At the GGA-PBEsol level, BPt<sub>2</sub>Rb in P4/mmm, tetragonal shows a ΔE<sub>f</sub> of -0.15 eV per atom.
According to optB86b-vdW, rhombohedral BN has a ΔE<sub>f</sub> of -1.35 eV per atom. In the lab, it shows a formation enthalpy of -247.6 kJ/mol, or -1.283 eV/atom (r-BN (rhombohedral), 298 K, derived from measured w-BN to r-BN transformation enthalpy, transformation enthalpy calorimetry).
According to r2SCAN+rVV10, RbNaH2 in R-3m has a ΔE<sub>f</sub> of -0.23 eV per atom.
According to r²SCAN, Rh2NbIn in Fm-3m has a ΔE<sub>f</sub> of -0.44 eV per atom.
According to r²SCAN, TmRuGe in Pnma has a ΔE<sub>f</sub> of -0.80 eV per atom.
According to r2SCAN+rVV10, BaTe2O6 in P312 has a ΔE<sub>f</sub> of -1.61 eV per atom.
At the r²SCAN level, CCaSc<sub>2</sub>Tl in P4/mmm, tetragonal shows a ΔE<sub>f</sub> of -0.46 eV per atom.
At the r²SCAN level, Zn3Sb4O6F6 in I-43m shows a ΔE<sub>f</sub> of -1.98 eV per atom.
At the r2SCAN+rVV10 level, AcBa<sub>2</sub>ClN<sub>2</sub> in Cm, monoclinic (no spin) shows a ΔE<sub>f</sub> of -1.55 eV per atom.
At the r²SCAN level, CaSnF6 in R-3 shows a ΔE<sub>f</sub> of -3.32 eV per atom.
At the r²SCAN level, MgPt2Zn in I4/mmm shows a ΔE<sub>f</sub> of -0.78 eV per atom.
According to r²SCAN, LaN<sub>2</sub>OTa in C2, monoclinic has a ΔE<sub>f</sub> of -2.23 eV per atom.
According to r2SCAN+rVV10, AgCs<sub>2</sub>PS<sub>4</sub> in C2, monoclinic has a ΔE<sub>f</sub> of -0.90 eV per atom.
At the r²SCAN level, Ge<sub>3</sub>Pt<sub>4</sub>Zn<sub>5</sub> in P-42m, tetragonal shows a ΔE<sub>f</sub> of -0.41 eV per atom.
At the r²SCAN level, B<sub>3</sub>CNb<sub>5</sub> in Amm2, orthorhombic shows a ΔE<sub>f</sub> of -0.66 eV per atom.
At the r²SCAN level, Mg2Pt4Si in P4/mmm shows a ΔE<sub>f</sub> of -0.80 eV per atom.